First-principles data

amorphous ZrF4, reaction Zr(CH3)* + F* + Al(CH3)3(g) → Zr(CH3)2* + AlF(CH3)2(g) at a top Zr atom (originally bonded to 6 F), 1.39 nm² cell by ωB97M-V//r2SCAN+rVV10 (remark: not checked against measurements; one site of one small amorphous model) → energy change on ligand uptake 0.24 eV
clean a-Al2O3, reaction Al* + HCOOH(g) → Al(HCOO)* + H* (on O) at a top Al atom (originally bonded to 3 O), cell area 1.11 nm² by HSE06-D3(BJ)//r2SCAN+rVV10 (remark: not checked against measurements; one patch of a glass that a learned potential made) → energy change on ligand uptake -2.74 eV